TiMnB (space group P-62m, hexagonal) was studied in r2SCAN, where its magnetization M equals 0.5 μB per atom. NdInSb2 (space group C222_1, orthorhombic) was studied in r2SCAN+rVV10 (remark: 4f moments left out), where its magnetization M equals 0.0 μB per atom. Cr3TiO6 (space group P1, triclinic) was studied in r2SCAN+U, where its magnetization M equals 0.2 μB per atom. Sc3Hf2AuGa3 (space group P63/mcm) was studied in r2SCAN, where its magnetization M equals 0.0 μB per atom. Within r2SCAN+rVV10, Cs2RbCl3 (space group Cmmm, orthorhombic) is found to have a magnetization M of 0.0 μB per atom. Within r2SCAN+rVV10, ZrNbSe4 (space group P2/m, monoclinic) is found to have a magnetization M of 0.0 μB per atom. Within r2SCANh, LiMgP7 (space group P2_13, cubic) is found to have a magnetization M of 0.0 μB per atom. Within r2SCAN+rVV10, Sc(OH)2Br (space group C2/m, monoclinic) is found to have a magnetization M of 0.0 μB per atom. Within r2SCAN, ordered Na0.5Li0.5MgBi (space group P-3m1, trigonal) is found to have a magnetization M of 0.0 μB per atom. K2ReI6 (space group Fm-3m, cubic) was studied in r2SCAN, where its magnetization M equals 0.0 μB per atom. Within r2SCAN, Li5AsSe (space group P4/mmm, tetragonal) is found to have a magnetization M of 0.0 μB per atom. Within r2SCAN, HfTaCo4 (space group F-43m, cubic) is found to have a magnetization M of 0.8 μB per atom. Within r2SCAN+U, YMo3O6 (space group R3) is found to have a magnetization M of 0.3 μB per atom. Ag2CuF4 (space group P21/c) was studied in PBE, where its magnetization M equals 0.0 μB per atom. Within r2SCAN, CsAgF2 (space group R-3m) is found to have a magnetization M of 0.0 μB per atom. Ca2NdMn6Si6 (space group I4/mmm) was studied in r2SCAN (remark: 4f moments left out), where its magnetization M equals 0.0 μB per atom. Within r2SCAN, beta-IrSn4 is found to have a magnetization M of 0.0 μB per atom. RaNiMn2O6 (space group Cm, monoclinic) was studied in r2SCAN (remark: the magnetic order is undecided), where its magnetization M equals 0.4 μB per atom. Within PBE, BaMnPdAs2 (space group P4/mmm) is found to have a magnetization M of 0.0 μB per atom. Within r2SCAN, tetragonal KN3 (space group I4/mcm, tetragonal) is found to have a magnetization M of 0.0 μB per atom. Within r2SCAN, CsMoP2Te7 (space group C2, monoclinic) is found to have a magnetization M of 0.0 μB per atom. Within r2SCAN+U, CsCoF4 (space group P-62m, hexagonal) is found to have a magnetization M of 0.0 μB per atom. La2PoI4 (space group C2/m, monoclinic) was studied in r2SCAN, where its magnetization M equals 0.0 μB per atom. Within r2SCAN, Dy2CoIrO6 (space group P2_1/c, monoclinic) (remark: 4f moments left out) is found to have a magnetization M of 0.0 μB per atom. Sc2TiNi9 (space group R-3m) was studied in PBE, where its magnetization M equals 0.0 μB per atom. Ta3VC3 (space group R3m) was studied in r2SCAN+rVV10, where its magnetization M equals 0.0 μB per atom. Sc3SeI7 (space group P3m1, trigonal) was studied in r2SCAN+rVV10, where its magnetization M equals 0.0 μB per atom. AsI3 (space group P63) was studied in r2SCAN+D4, where its magnetization M equals 0.0 μB per atom. Within r2SCAN, Ba2Au (space group Pnma, orthorhombic) is found to have a magnetization M of 0.0 μB per atom. Within r2SCAN, Li2B2S5 (space group Cmcm, orthorhombic) is found to have a magnetization M of 0.0 μB per atom. Within r2SCAN, Hf2VN3 (space group P-3m1, trigonal) is found to have a magnetization M of 0.0 μB per atom. LuAcO3 (space group Pnma) was studied in r2SCAN, where its magnetization M equals 0.0 μB per atom.